First-principles data

At the DFT (PBEsol) level, ordered Zr₀.₅Ti₀.₅O₂ (Cmmm) (-1.6% biaxial strain in the (100) plane) shows a longest distance from Ti to its first shell of neighbours of 1.962 Å and a strain normal to the (100) plane of 0.767 %.
At the DFT (PBEsol) level, Ti₂NbVO₈ (Cm) (-1% biaxial strain in the (001) plane) shows a longest distance from Ti to its first shell of neighbours of 2.164 Å and a strain normal to the (001) plane of 0.832 %.
At the rev-vdW-DF2 level, ordered Ti₀.₅Zr₀.₅Te₂ (P2/m) (-2.4% uniaxial strain along [010]) shows a longest distance from Ti to its first shell of neighbours of 2.813 Å and a mean transverse strain of 0.557 %.
According to DFT (PBEsol), HfTi₂NiSi₄ (Pm) (at 15 GPa) (remark: doubtful) has a longest distance from Ti to its first shell of neighbours of 2.792 Å.
At the DFT (PBEsol) level, NbTi3Ge4 (Pmmm) shows a longest distance from Ti to its first shell of neighbours of 3.003 Å.
At the DFT (PBEsol) level, TiSi (Cmmm) (-1% uniaxial strain along [001]) shows a longest distance from Ti to its first shell of neighbours of 2.797 Å and a mean transverse strain of 0.410 %.
According to r2SCAN meta-GGA, ordered Zr₁.₅Ti₀.₅O₃Se (Pm) (at 3 GPa) has a longest distance from Ti to its first shell of neighbours of 2.082 Å and a change in volume of -3.051 %.
According to DFT (PBE), ordered Hf₀.₁₂₅Zr₀.₅Ti₀.₃₇₅Si (Pm) (+0.75% biaxial strain in the (001) plane) has a longest distance from Ti to its first shell of neighbours of 2.824 Å and a strain normal to the (001) plane of -0.393 %.